{"compound": "Re single atom on pristine 1T-phase PtS₂ monolayer, free-standing", "system": "at the first-order saddle point of the penetration path", "method": "r2SCAN+rVV10", "remark": "the spin state depends on the k-mesh", "Hirshfeld moment of Re [μB]": 0.11, "net spin moment [μB]": 1}